Simulation summary

optB86b-vdW on r²SCAN geometries predicts that Sc in solid solution in Nb4N3 (I4/mmm) (element-rich limits at μi = μi(pure element) or where a vacancy formation energy reaches zero, other compounds neglected) (remark: the same calculation in r2SCAN missed its lab check) has an equilibrium activation energy Q for diffusion via Nb vacancies in the Nb-rich limit, measured from its lowest-energy site of 5.70 eV and an activation energy for Nb-vacancy-mediated diffusion at equilibrium under N-rich conditions, referenced to the most stable site of 3.69 eV.